DFT results

| compound | space group | case | observed | theory | remark | calculated VBM–CBM gap [eV] |
|---|---|---|---|---|---|---|
| K2HOCl | P21/m | - | - | HSE06 | - | 5.49 |
| V2B3 | Cmcm | -2% biaxial strain in the (001) plane | - | HSE06 | - | 0.00 |
| Ni3Ge (nickel germanide) | I4/mmm | - | - | HSE06 | - | 0.00 |
| CsPbBr3 (cesium lead bromide) | R-3c | biaxially strained by +3% in the (0001) plane | - | r2SCAN | - | 2.26 |
| MgSnO3 (magnesium tin oxide) | P21/m | biaxially strained by +1.5% in the (001) plane | MgSnO3 (phase not stated): optical gap = 3.38 eV (film, direct allowed, spray-deposited from 1:1 Mg:Sn solution, annealed at 500 C, Tauc plot) | rVV10 | - | 1.33 |
| Cu2CdGeSe3Te | Cm | +1% uniaxial deformation along [010] | - | evGW@r2SCAN | doubtful: the step to a band edge, which was taken from another method's bands, may not hold here | 0.23 |
| MgCdZnSe3 (magnesium cadmium zinc selenide) | Cm | - | - | HSEsol | - | 2.24 |
| CaAgPO4 | I-4 | - | - | PBE0 | - | 4.78 |
| ScPdAg intermetallic | Cmcm | sheared by +3% between the [010] and [100] axes | - | HSE12s | - | 0.00 |
| antiperovskite Sr3SnO | Pm-3m | - | - | HSE06 | - | 0.22 |
| ZnSnSe3 (zinc tin selenide) | R-3 | - | - | HSE06 | - | 1.14 |
| Ba2HfOS3 | Immm | - | - | HSE06 | - | 2.62 |